We ran DFT-PBEsol on LaTe3 in Cmcm and found that its electrical resistivity at 300 K is 31.8 μΩ-cm.

We ran DFT-r2SCAN on antiperovskite La3PbC and found that its electrical resistivity at 300 K is 98.2 μΩ-cm.